First-principles data

The 121Sb Mössbauer spectrum of Ba5SbP2 (I4/mcm, no. 140) was studied in r²SCAN+rVV10, where its Sb IS vs. InSb equals 1.13 mm/s, its Sb quadrupole interaction eQV_zz equals 0.32 mm/s, its electric field gradient (EFG) V_zz at antimony nuclei equals -0.72 ×10²¹ V/m² and its quadrupole asymmetry parameter for antimony equals 0.00. CdScIO6 (P-31c, no. 163) was studied in r2SCAN meta-GGA, where its m_e* equals 0.46 m0. MgVP2O7 (C2, no. 5) was studied in r²SCAN+U, where its K/μ equals 1.86, its P-wave velocity V_P equals 8.10 km s⁻¹, its S-wave velocity V_S equals 4.54 km s⁻¹, its Debye velocity equals 5.05 km s⁻¹, its Debye temperature θ_D equals 677 K and its amorphous limit of the lattice thermal conductivity equals 1.9 W/mK. Within r²SCAN+rVV10 shifted to the HSE06 gap, ZrSnCl6 (R-3, no. 148) is found to have a refractive index in the long-wavelength limit of 2.12, an optical dielectric constant of 4.48, a real refractive index (589 nm) of 2.25, a long-wavelength Δn of 0.021, a refractive-index anisotropy at 589 nm of 0.037 and an Abbe no. of 9.8. Within r²SCAN + spin-orbit coupling, LaAuTe2 (P-421m, no. 113) is found to have a SOC-induced valence-band spin splitting of 44 meV, a spin-splitting coefficient α_VB of 0.93 eV Å, a spin-orbit-induced spin splitting in the conduction band of 7 meV and a conduction band spin splitting parameter α_c of 0.39 eV Å. PdAu3In2 (C2/m, no. 12) was studied in r2SCAN meta-GGA, where its Im ε_inter at ħω = 3 eV equals 8.9 and its Im ε_inter at ħω = 5 eV equals 5.4. Ba3Mn2TiO9 (P63/mmc, no. 194) was studied in r²SCAN+U, where its m* of holes parallel to the (001) plane equals 1.9 m0 and its c-axis hole effective mass equals 2.6 m0. SrAg2ZnSn (Imm2, no. 44) was studied in r2SCAN meta-GGA, where its width of the hyperbolic region equals 0.00 eV and its absorptive part ε_2 of the interband dielectric function averaged from 800 to 2500 nm equals 26. Within r2SCAN meta-GGA, CaLaB12 (P4/mmm) is found to have a La 5d electron count per atom (filled states) of 1.6, a centre of gravity of the occupied La 5d states with respect to the Fermi energy of -4.76 eV, a La 4f electron count per atom (filled states) of 0.2, a centre of gravity of the occupied La 4f states with respect to the Fermi energy of -3.05 eV, a B 2p electron count per atom (filled states) of 2.5 and a centre of gravity of the occupied B 2p states with respect to the Fermi energy of -5.53 eV. Within r²SCAN+rVV10 shifted to the HSE06 gap, C4H14Cl4N2Sn (P21/c, no. 14) is found to have a refractive index at 589 nm for light polarized at 49° to a of 1.70, a real part of the refractive index for E ∥ b at 589 nm of 1.70 and a principal index of refraction at λ = 589 nm with vibration direction 28° from c of 1.72. double perovskite NiMnSc2O6 was studied in r²SCAN+U, where its ∂E_g/∂p equals 14.9 meV/GPa, its calculated volume deformation potential of the band gap a_V equals -2.90 eV, its calculated hydrostatic deformation potential of the lowest direct gap (dE/d ln V) equals -2.52 eV, its volume dependence of the magnetic moment, ∂ln m/∂ln V equals 0.21 and its bulk modulus equals 195 GPa. Within r2SCAN meta-GGA, Sr2Ni15Zn2 (R-3m, no. 166) is found to have a bulk resistivity times mean free path along the axis where the product is largest of 16.5 ×10⁻¹⁶ Ω m² and a current spin polarization of 60 %.